Simulation summary

formula & space group & case & functional & E$_{surf}$ [J m-2] \\
\hline
MoSb2S & C2/m & (001) surface, ending in Sb over Sb and Mo & r2SCAN & 0.80 \\